Computed values

## an extra H atom in amorphous W64B20N16, mean over cells, at the most stable site
r2SCAN results
remark: a learned potential made the glass
first-neighbour distance of H: 1.85 Å
number of host atoms coordinating H: 2.7